Calculated properties

At the ωB97M-V//ωB97X-D3(BJ) level, an intermediate of the gas-phase protolysis MoCp2Cl2 + N2H4 → Mo(NH2NH)Cp2Cl + HCl (singlet, whose only reacting bonds are the old H-N and the new Mo-N) (remark: not checked against measurements) shows an enthalpy minus the summed enthalpies of the isolated reactants, all at 298 K of -42.6 kJ mol⁻¹.
According to PBE0-D3(BJ)//ωB97X-D3(BJ), the reactant complex of the gas-phase protolysis Ti(NH2)2Br2 + NH3 → Ti(NH2)3Br + HBr (singlet) (remark: not checked against measurements) has an enthalpy minus the summed enthalpies of the isolated reactants, all at 298 K of -60.2 kJ mol⁻¹.